First-principles data

1. monoclinic GaB6As (#5): r²SCAN length of lattice vector a 10.52 Å, unit-cell parameter b 12.92 Å, cell parameter along the c axis 6.271 Å
2. orthorhombic AlGa3As4 (#38), Be substitutional on Al, site fraction 1/4: GGA-PBE length of lattice vector a 4.049 Å, unit-cell parameter b 8.105 Å, cell parameter along the c axis 11.42 Å, mean dopant–neighbour distance over the 4 closest atoms 2.300 Å, relative change in mean atomic volume -1.880 %
3. Si3As2P, 2D sheet: GGA-PBEsol (remark: doubtful: the k-mesh, or the interpolation on it, may be too coarse) length of lattice vector a 3.648 Å, unit-cell parameter b 20.68 Å
4. trigonal CuAgCo (#156), Fe substitutional on Co, site fraction 1/9: GGA-PBEsol (remark: not the ground state) length of lattice vector a 2.640 Å, cell parameter along the c axis 6.476 Å, mean dopant–neighbour distance over the 12 closest atoms 2.640 Å, relative change in mean atomic volume 0.312 %
5. Sn3SiGe2C6 (Cm): GGA-PBE length of lattice vector a 5.898 Å, unit-cell parameter b 10.22 Å, cell parameter along the c axis 5.914 Å
6. trigonal Nb4S3Se5 (#156), Br substitutional on Se (site 5 of 5), site fraction 1/15: PBE+D3(BJ) length of lattice vector a 3.378 Å, cell parameter along the c axis 24.04 Å, mean dopant–neighbour distance over the 3 closest atoms 2.656 Å, relative change in mean atomic volume 0.942 %
7. K2Na3Br5 (I4/mmm), Sr substituting for K, 1 in 10: r²SCAN length of lattice vector a 4.462 Å, cell parameter along the c axis 31.27 Å, mean dopant–neighbour distance over the 6 closest atoms 3.039 Å, relative change in mean atomic volume 1.748 %
8. orthorhombic TaSi2C2Sn (#44): GGA-PBEsol length of lattice vector a 3.003 Å, unit-cell parameter b 3.050 Å, cell parameter along the c axis 18.99 Å
9. monoclinic TeSe (#5): GGA-PBEsol length of lattice vector a 13.28 Å, unit-cell parameter b 4.160 Å, cell parameter along the c axis 7.238 Å, lattice angle β of the conventional cell 123.0 deg
10. trigonal WTaN2 (#156), Mo substitutional on W, 25% Mo substitution: DFT-LDA length of lattice vector a 3.032 Å, mean dopant–neighbour distance over the 4 closest atoms 2.044 Å, relative change in mean atomic volume 0.144 %
11. trigonal WNbSe2Te2 (#156), In substitutional on W, site fraction 1/4: rev-vdW-DF2 length of lattice vector a 3.563 Å, cell parameter along the c axis 13.28 Å, mean dopant–neighbour distance over the 6 closest atoms 2.841 Å, relative change in mean atomic volume 3.133 %
12. orthorhombic Pt2GeSi (#31): GGA-PBE length of lattice vector a 3.653 Å, unit-cell parameter b 5.807 Å, cell parameter along the c axis 6.078 Å, crystallographic density D_x 12.64 g/cm³, ⟨d_NN⟩ 2.482 Å, minimum nearest-neighbour distance 2.439 Å
13. orthorhombic Sn3HfO8 (#47), F substitutional on O (site 3 of 4), site fraction 1/16: GGA-PBE length of lattice vector a 3.271 Å, unit-cell parameter b 6.855 Å, cell parameter along the c axis 6.962 Å, mean dopant–neighbour distance over the 3 closest atoms 2.220 Å, relative change in mean atomic volume 2.816 %
14. orthorhombic Al4AsSb3 (#38), Zn substitutional on Al (next to 4 Sb), site fraction 1/16: r²SCAN length of lattice vector a 4.245 Å, unit-cell parameter b 8.581 Å, cell parameter along the c axis 12.16 Å, mean dopant–neighbour distance over the 4 closest atoms 2.599 Å, relative change in mean atomic volume -0.448 %
15. orthorhombic PdPtSi2 (#26): GGA-PBE length of lattice vector a 3.558 Å, unit-cell parameter b 6.085 Å, cell parameter along the c axis 5.623 Å, crystallographic density D_x 9.757 g/cm³, ⟨d_NN⟩ 2.447 Å, minimum nearest-neighbour distance 2.428 Å
16. TaNbP2 (Imm2), W substituting for Ta, 1 in 9: GGA-PBEsol length of lattice vector a 3.300 Å, unit-cell parameter b 3.306 Å, cell parameter along the c axis 11.30 Å, mean dopant–neighbour distance over the 6 closest atoms 2.490 Å, relative change in mean atomic volume -0.433 %